## HfO2 (space group Pca21), C on O's site next to a vacancy of O, charge -1, spin 1/2, on the O site with 3 Hf at a mean 2.10 Å and the O site with 4 Hf at a mean 2.18 Å, about C1 symmetry, nucleus: Hf with 6 O at 2.09 to 2.29 Å and 1 C at 2.13 Å, 6.33 Å from the atom with the most spin
DD-PBE0 on HSE06 geometries results
remark: hardly checked against measurements for such a metal; this charge is never the stable one; the electron may be partly the host's own; the orbital term is left out, and may be large; the isotropic part lacks core polarization
isotropic component of the ¹⁷⁷Hf hyperfine tensor: 45.4 MHz
¹⁷⁷Hf anisotropic hyperfine parameter b (A∥ = a + 2b): 1.55 MHz

## HfZrO4 (space group Pc), vacancy of Hf, polar orthorhombic phase, Hf and Zr in alternate (001) planes, charge -3, spin 1/2, about C1 symmetry, nucleus: Hf with 7 O at 2.04 to 2.26 Å, 3.21 Å from the atom with the most spin
PBEsol on HSE06 geometries results
remark: this charge is never the stable one; the isotropic part lacks core polarization
isotropic component of the ¹⁷⁷Hf hyperfine tensor: -3.37 MHz
¹⁷⁷Hf anisotropic hyperfine parameter b (A∥ = a + 2b): -0.14 MHz